{"formula": "LaNi2GaSb", "sg": "P4/nmm", "xc": "r2SCAN", "mean Bader charge on lanthanum atoms [e]": 1.53, "mean Bader charge on nickel atoms [e]": -0.47, "mean Bader charge on gallium atoms [e]": -0.10, "mean Bader charge on antimony atoms [e]": -0.48}
{"formula": "Pr2BC", "sg": "C2/m", "xc": "r2SCAN+rVV10", "shear modulus G [GPa]": 22.6, "E [GPa]": 58.8, "lateral contraction ratio ν": 0.30, "mass per unit volume [g/cm^3]": 5.64, "B [GPa]": 45.1, "universal anisotropy factor AU": 3.7}
{"formula": "Tutton salt Rb2Mn(SeO4)2·6H2O", "xc": "r2SCAN+U", "Mn quadrupolar coupling constant CQ (absolute value) [MHz]": 23.1, "highest pure quadrupole resonance frequency of manganese [MHz]": 6.73, "electric field gradient Vzz at Se [×10²¹ V/m²]": -1.57, "asymmetry parameter η of the Se EFG tensor": 0.63}
{"formula": "double perovskite Ca2FeSbO6", "xc": "r2SCAN+U", "average Bader volume per Ca atom [Å3]": 11.4, "average Bader volume per Fe atom [Å3]": 7.5, "average Bader volume per Sb atom [Å3]": 8.7, "average Bader volume per O atom [Å3]": 13.0}
{"formula": "YZnAl", "sg": "Pnma", "xc": "r2SCAN", "PDOS(EF) of yttrium 4d orbitals per eV per atom of Y": 0.85, "PDOS(EF) of zinc 3d orbitals per eV per atom of Zn": 0.014, "PDOS(EF) of aluminum 3p orbitals per eV per atom of Al": 0.27}
{"formula": "FrH2Cl", "sg": "Pmmn", "xc": "r2SCAN+rVV10 shifted to the HSE06 gap", "n (E ∥ a, λ = 589 nm)": 1.65, "RI at 589 nm (along b)": 1.62, "c-axis refractive index at 589 nm": 1.63}
{"formula": "Sn3Se3S", "sg": "P2_1/m", "case": "119Sn Mössbauer spectroscopy", "xc": "r2SCAN+rVV10", "site-averaged isomer shift δIS (CaSnO3 or SnO2 reference) [mm/s]": 2.70}
{"formula": "Na2RaFeV2O8", "sg": "C2/m", "xc": "r2SCAN+U", "density of states effective mass for electrons [m_0]": 2.4, "NC (300 K) [cm⁻³]": 9.2e+19, "splitting between the lowest CB and the next like-spin CB [eV]": 0.16, "exchange splitting between the conduction band minima of the two spin channels [eV]": 0.20, "effective hole mass [m_0]": 3.5, "effective hole mass for density of states calculations [m_0]": 2.3}
{"formula": "TaCrSi4", "sg": "C2/m", "xc": "r2SCAN", "heat of formation [eV/atom]": -0.26}
{"formula": "Au2ZnIn", "sg": "P2_1/m", "xc": "r2SCAN", "mass per unit volume [g/cm^3]": 12.7}
{"formula": "Sc2NbRu5B2", "sg": "P4/mbm", "xc": "r2SCAN", "B 2p orbital occupancy per atom": 2.4, "centroid of the occupied B 2p PDOS (EF = 0) [eV]": -3.93}
{"formula": "Sr2BiAuO6", "sg": "C2/m", "xc": "r2SCAN", "shear modulus G [GPa]": 34.0, "E [GPa]": 92.0, "lateral contraction ratio ν": 0.35, "mass per unit volume [g/cm^3]": 7.43, "B [GPa]": 97.7, "universal anisotropy factor AU": 3.1}